Simulation summary

SevenNet-0 (machine-learned potential) predicts that rhombohedral Hf₄Mo₃ [R3̄m] has a single-crystal elastic constant C11 of 201.0 GPa, a single-crystal elastic constant C12 of 195.1 GPa, a single-crystal elastic constant C13 of 109.4 GPa, a single-crystal elastic constant C33 of 185.4 GPa and a single-crystal elastic constant C44 of -2.53 GPa. PET-OMat-S (machine-learned potential) gives In3Al2P5 [P4/mmm] a single-crystal elastic constant C11 of 105.6 GPa, a single-crystal elastic constant C12 of 55.60 GPa, a single-crystal elastic constant C13 of 25.92 GPa, a single-crystal elastic constant C33 of 105.2 GPa and a single-crystal elastic constant C44 of -17.04 GPa. DFT-HSE06 gives tetragonal YCoC [P4₂/mmc] (remark: doubtful) a single-crystal elastic constant C11 of 242.4 GPa, a single-crystal elastic constant C12 of 29.93 GPa, a single-crystal elastic constant C13 of 57.93 GPa, a single-crystal elastic constant C33 of 210.7 GPa and a single-crystal elastic constant C44 of 42.32 GPa. MACE-MPA-0 (machine-learned potential) gives cubic NbIrCoCu [F4̄3m] a single-crystal elastic constant C11 of 208.4 GPa, a single-crystal elastic constant C12 of 214.6 GPa and a single-crystal elastic constant C44 of 128.2 GPa. PET-OMat-S (machine-learned potential) gives Mg2Hg2S3Se [R-3m] a single-crystal elastic constant C11 of 102.9 GPa, a single-crystal elastic constant C12 of 47.78 GPa, a single-crystal elastic constant C13 of 48.03 GPa, a single-crystal elastic constant C33 of 108.8 GPa and a single-crystal elastic constant C44 of -29.69 GPa. DFT-PBEsol predicts that trigonal AgAuNiSb [P3m1] (remark: doubtful: the cell is unstable against strain in DFT) has a single-crystal elastic constant C11 of 108.1 GPa, a single-crystal elastic constant C12 of 100.4 GPa, a single-crystal elastic constant C13 of 101.1 GPa, a single-crystal elastic constant C33 of 136.6 GPa and a single-crystal elastic constant C44 of -111.0 GPa. SevenNet-0+D3(BJ) (machine-learned potential) predicts that rhombohedral carbon disulfide [R3̄m] has a single-crystal elastic constant C11 of 6.56 GPa, a single-crystal elastic constant C12 of 4.24 GPa, a single-crystal elastic constant C13 of 2.97 GPa, a single-crystal elastic constant C33 of 23.75 GPa and a single-crystal elastic constant C44 of -0.35 GPa. DFT-r2SCAN gives Hf3Sn [P63/mmc] (remark: doubtful: the cell is unstable against strain in DFT) a single-crystal elastic constant C11 of 105.8 GPa, a single-crystal elastic constant C12 of 183.0 GPa, a single-crystal elastic constant C13 of 70.99 GPa, a single-crystal elastic constant C33 of 218.7 GPa and a single-crystal elastic constant C44 of 44.73 GPa. DFT-PBEsol predicts that Co2Ir4GaAl [P4/mmm] has a single-crystal elastic constant C11 of 411.4 GPa, a single-crystal elastic constant C12 of 138.1 GPa, a single-crystal elastic constant C13 of 237.3 GPa, a single-crystal elastic constant C33 of 313.7 GPa, a single-crystal elastic constant C44 of 135.7 GPa and a Poisson's ratio (Voigt–Reuss–Hill average) of 0.359. PET-OMat-S (machine-learned potential) gives cubic AgAuSn [F4̄3m] a single-crystal elastic constant C11 of 70.59 GPa, a single-crystal elastic constant C12 of 69.22 GPa and a single-crystal elastic constant C44 of -3.91 GPa. DFT-HSE06 predicts that tetragonal PtIn₃ [I4/mmm] (remark: doubtful: the cell is unstable against strain in DFT) has a single-crystal elastic constant C11 of 80.84 GPa, a single-crystal elastic constant C12 of 91.43 GPa, a single-crystal elastic constant C13 of 63.76 GPa, a single-crystal elastic constant C33 of 115.2 GPa and a single-crystal elastic constant C44 of -26.15 GPa. SevenNet-l3i5 (machine-learned potential) predicts that rhombohedral Ga₂Al₃NP₄ [R3m] has a single-crystal elastic constant C11 of 65.12 GPa, a single-crystal elastic constant C12 of 151.7 GPa, a single-crystal elastic constant C13 of 47.80 GPa, a single-crystal elastic constant C33 of 176.6 GPa and a single-crystal elastic constant C44 of 34.55 GPa.